DFT results

crystal; space group; system; theory; remark; calculated band gap [eV]; measured
MgHgTe2; No. 31; -; vdW-DF2; -; 0.43; -
cubic perovskite TlNiF3; Pm-3m; -; hybrid DFT (HSE06); not the ground state; 4.30; -
In2GaAlN4; Amm2; -1% uniaxial strain along [100]; hybrid DFT (HSE06); -; 1.86; -
Ge2H6O2S; No. 63; -0.75% uniaxial strain parallel to [010]; GW (G0W0@HSE06); -; 5.67; -
gadolinium orthovanadate (GdVO4); No. 141; uniaxial strain ∥ [001]: -2.4%, transverse dimensions constant; DFT-PBEsol; -; 2.94; -
delafossite CuAlO2; R-3m; -; hybrid DFT (HSE06); -; 3.49; -
CuGeSe2; No. 166; -; hybrid DFT (HSE06); -; 0.00; -
Cd3SSe2; No. 156; +2.4% uniaxial strain parallel to [0001]; PBE0@PBE; -; 2.07; -
La2PdSb2; No. 194; at 1.5 gigapascals; TASK; -; 0.00; -
HgMg2Zn2STe4; P1; -; hybrid DFT (HSE06); -; 1.94; -
C16H22Br6F2As2Sn; No. 2; -; rVV10; -; 1.57; -
wurtzite HgTe; P63mc; -; HSE03; -; 0.00; HgTe (F-43m): band gap 0.0 eV (300 K)
dilead silicate (Pb2SiO4); No. 62; -; hybrid DFT (HSE06); -; 4.34; -
MoPt2; Immm; at 8 GPa; HSE12s; -; 0.00; -
LiTiPt2; No. 123; -; DFT (LDA); -; 0.00; -
YCo2Mg3; No. 191; -; hybrid DFT (HSE06); -; 0.00; -